Computed values

Crystal, System, Theory, Remark, Spacing of the atomic planes bounding the van der Waals gap [Å], Potential step (top vacuum minus bottom vacuum) [mV], Wavenumber of the rigid-layer shear mode [1/cm], LB mode frequency (rigid-layer approximation) [1/cm], Site-averaged interlayer electrostatic potential difference φ_upper − φ_lower [mV]
a bilayer of α-In2Se3-type In2S3 (fourfold side up) on α-In2Se3-type In2S3 (fourfold side down) in AbBcA BaCcB stacking, "at +2% biaxial strain, sites lettered from the bottom, anions in capitals", LDA, not checked against measurements, 2.708, 10.2, 17.8, 28.0, 10.6